| Compound | Space group | Theory | Result |
|---|---|---|---|
| Y2PdCuAl4 | Amm2 | DFT (r2SCAN) | states at the Fermi level per eV per atom of its element (Y 4d) 0.49; states at the Fermi level per eV per atom of its element (Pd 4d) 0.088; states at the Fermi level per eV per atom of its element (Cu 3d) 0.060; states at the Fermi level per eV per atom of its element (Al 3p) 0.18 |
| ilmenite-type MnNiO₃ | R3̄, rhombohedral | r2SCAN+U | gap slope with pressure 9.1 meV/GPa; computed gap slope with log volume -1.86 eV; computed least direct gap slope with log volume -3.06 eV; log moment slope with log volume 0.52; hydrostatic bulk modulus 206 GPa |
| RhNbTa₁₄ | Cmmm, orthorhombic | DFT (r2SCAN) | mean Bader charge (Ta) 0.10 e; mean Bader charge (Nb) 0.13 e; mean Bader charge (Rh) -1.53 e |
| C13H9NO6 | P-1 | r2SCAN+rVV10 | electron density of states mass 9.3 m_e; effective density of conduction states at 300 K 7.1e+20 per cm³; distance to the next conduction band 0.00 eV; hole mass 9.1 m_e; hole density of states mass 8.8 m_e; effective density of valence states at 300 K 6.5e+20 per cm³ |